{"formula": "α-MoB2(11-20) surface", "sg": "#191", "case": "9.1 Å slab", "xc": "r²SCAN+SOC", "remark": "doubtful: it includes the strain energy of another functional's geometry", "E_surf [J/m^2]": 2.23}
{"formula": "trigonal B2NP(11-20) surface", "sg": "#156", "case": "4.3 Å slab", "xc": "GGA-PBE", "electron affinity (EA) [eV]": 5.23}
{"formula": "polar orthorhombic HfO2(100) surface", "sg": "#29", "case": "5.2 Å slab", "xc": "GGA-PBE", "remark": "doubtful: it includes the strain energy of another functional's geometry", "E_surf [J/m^2]": 1.12}
{"formula": "rhombohedral BAlSb2", "sg": "#160", "case": "neutral V_Al, 28-site supercell, all Δμ = 0 relative to the elemental phases", "xc": "GGA-PBE", "formation energy [eV]": 0.66}
{"formula": "rock-salt TiC", "sg": "Fm-3m", "case": "Mn substituting for Ti, 1 in 16", "xc": "r2SCAN meta-GGA", "D(E) averaged from about 0.4 eV below to about 0.4 eV above EF [states/eV per atom]": 0.137, "near-EF spin polarization [%]": -0.53, "net μ_spin per cell [μ_B]": 2.737, "largest single-site spin moment (m_max) [μ_B]": 2.481}
{"formula": "monoclinic SnPtS4", "sg": "#12", "case": "sheet, 2 monolayers", "xc": "rev-vdW-DF2", "effective mass of electrons [m₀]": 0.52}
{"formula": "B19 TiPt", "sg": "Pmma", "case": "(100) surface, 11.6 Å film", "xc": "GGA-PBE", "E_surf [J/m^2]": 1.81}
{"formula": "1T-PtSe2", "sg": "P-3m1", "case": "neutral Se interstitial, under +1.6% of biaxial strain in the (0001) plane, 27-atom cell", "xc": "PBE+D3(BJ)", "maximum host-atom displacement Δr_max [Å]": 1.861}
{"formula": "rocksalt ZrN(001) surface", "sg": "#225", "case": "11.4 Å slab", "xc": "GGA-PBE", "remark": "doubtful: it includes the strain energy of another functional's geometry", "E_surf [J/m^2]": 1.33}
{"formula": "Cd3ZnSe2S2", "sg": "Pmm2", "xc": "GGA-PBE", "Voigt–Reuss–Hill shear modulus [GPa]": 18.60, "Young's modulus E in the Hill approximation [GPa]": 49.80, "energy of mixing ΔE_mix (reference states: Cd3ZnSe4 and Cd3ZnS4, both in space group Pmm2) [meV/atom]": 8.507}
{"formula": "cubic AgPb(110) surface", "sg": "#221", "case": "7.8 Å slab", "xc": "GGA-PBEsol", "remark": "doubtful: it includes the strain energy of another functional's geometry", "E_surf [J/m^2]": 0.57}
{"formula": "BiSbSTe2", "sg": "R3m", "xc": "PET-MAD-S 1.6+D3(BJ) (machine-learned potential)", "atomic volume [Å³ per atom]": 30.6}
{"formula": "cubic PbF2", "sg": "#225", "case": "Na_Pb, 1 out of 8", "xc": "DFT-LDA", "remark": "doubtful", "net μ_spin per cell [μ_B]": 0.001, "largest single-site spin moment (m_max) [μ_B]": 0.000}
{"formula": "monoclinic As2Te3", "sg": "#12", "case": "S_Te (site 2 of 3), 1 out of 18", "xc": "MACE-MPA-0+D3(BJ) (machine-learned potential)", "substitutional energy [eV]": -0.17}
{"formula": "monoclinic MgSnO2", "sg": "#6", "case": "In_Mg (site 2 of 3), 1 out of 6", "xc": "r²SCAN+rVV10", "remark": "doubtful: it includes the strain energy of another functional's geometry", "substitutional energy [eV]": 3.50}
{"formula": "orthorhombic CsK3P2O6F2", "sg": "#31", "xc": "GGA-PBEsol", "remark": "doubtful", "hole effective mass (harmonic mean over directions) [m₀]": 3.916}
{"formula": "trigonal ScInAlN3", "sg": "#156", "case": "Zr_In, 1 out of 4", "xc": "MACE-MPA-0 (machine-learned potential)", "substitutional energy [eV]": -3.87}
{"formula": "rutile VO2", "sg": "P42/mnm", "case": "(100) surface, 11.5 Å film", "xc": "GGA-PBE", "E_surf [J/m^2]": 0.45}
{"formula": "trigonal K2Pb2Si2O7", "sg": "#147", "xc": "HSE06+D3(BJ)", "calculated minimum vertical band gap [eV]": 4.422}
{"formula": "monoclinic Sn2GeSiO8", "sg": "#12", "case": "neutral V_O (next to 1 Ge, 1 Si and 1 Sn), 36-site supercell, all Δμ = 0 relative to the elemental phases", "xc": "SevenNet-l3i5 (machine-learned potential)", "formation energy [eV]": 3.60}
{"formula": "orthorhombic CoNiGeSi(010) surface", "sg": "#31", "case": "16.0 Å slab", "xc": "r2SCAN meta-GGA", "remark": "doubtful: it includes the strain energy of another functional's geometry", "E_surf [J/m^2]": 2.34}
{"formula": "tetragonal BaTeS2", "sg": "#113", "xc": "GGA-PBEsol", "remark": "doubtful", "effective mass of electrons [m₀]": 0.80}
{"formula": "rhombohedral ordered InTe0.5Se0.5", "sg": "#160", "case": "sheet, 3 monolayers", "xc": "PET-OMAD-S+D3(BJ) (machine-learned potential)", "cleavage energy [J/m^2]": 0.51}
{"formula": "orthorhombic TiVSi4(010) surface", "sg": "#38", "case": "5.2 Å slab", "xc": "GGA-PBE", "mean nearest-neighbor separation [Å]": 2.476, "z_max − z_min of the slab's atomic positions [Å]": 3.840, "closest atom–atom distance [Å]": 2.407}